First-principles data

We ran GAM on CaO2 in Immm and found that its bulk modulus is 89 GPa.
We ran PET-OMat-S (machine-learned potential) on TiMoC in R3m (remark: doubtful: the cell is unstable against strain in DFT) and found that its bulk modulus is 204 GPa.
When NiPdTl12 in I4/mmm, #139 is calculated with MACE-MPA-0 (machine-learned potential), the bulk modulus is 29 GPa.
When YBiO2I2 in P4mm, #99 is calculated with MACE-MPA-0+D3(BJ) (machine-learned potential), the bulk modulus is 37 GPa.
When Li4IrO5 in I4/m, #87 is calculated with SevenNet-0 (machine-learned potential) (remark: doubtful: it relaxed to a cell whose proportions differ from the given one's by over 8%), the bulk modulus is 52 GPa.
We ran EAM (force field) on Zr4NiCu in P4/mcc and found that its bulk modulus is 118 GPa.
When Mg6SiGe3 in Amm2 is calculated with PET-OMAD-S (machine-learned potential), the bulk modulus is 54 GPa.
When CsRbMgFeH6 in P3m1, #156 is calculated with DFT-PBEsol, the bulk modulus is 22 GPa.
When Mn6Sn2CN in C2/m, #12 is calculated with DFT-PBEsol, the bulk modulus is 160 GPa.
We ran DFT-r2SCAN on Cs4BeAsP in R3m and found that its bulk modulus is 15 GPa.
We ran Stillinger-Weber (force field) on CdZnSe2 in Pmn21, #31 and found that its bulk modulus is 60 GPa.
We ran PET-OMat-S (machine-learned potential) on Nb4SnAuC2 in C2/m, #12 and found that its bulk modulus is 166 GPa.
We ran PET-OMAD-S (machine-learned potential) on PtAu8Ag6 in R-3, #148 and found that its bulk modulus is 144 GPa.
We ran DFT-r2SCAN on Au3SnSb2 in Fmmm and found that its bulk modulus is 84 GPa.
When Zn6Hg2S6TeSe in Imm2, #44 is calculated with Stillinger-Weber (force field), the bulk modulus is 76 GPa.
We ran PET-OMAD-S (machine-learned potential) on SrAg4 in I4/mmm, #139 and found that its bulk modulus is 59 GPa.
We ran MACE-MPA-0 (machine-learned potential) on Ti3WAl2C2 in P3m1, #156 and found that its bulk modulus is 173 GPa.
When CsLiCdSe2 in I-4m2 is calculated with PET-OMAD-S (machine-learned potential), the bulk modulus is 24 GPa.
When BeGeN2 in I-42d is calculated with DFT-PBEsol, the bulk modulus is 202 GPa.
We ran DFT-PBEsol on BaSrAu4 in P6/mmm, #191 and found that its bulk modulus is 58 GPa.
We ran DFT-PBEsol on Mn3B2 in P4/mbm, #127 and found that its bulk modulus is 291 GPa.
We ran DFT-HSE06 on Sc3AlN4 in P-43m, #215 and found that its bulk modulus is 163 GPa.
When CoTi2Si2 in P4/mbm, #127 is calculated with DFT-PBEsol, the bulk modulus is 180 GPa.
When MgHg2S3 in Cmc21, #36 is calculated with DFT-PBEsol, the bulk modulus is 59 GPa.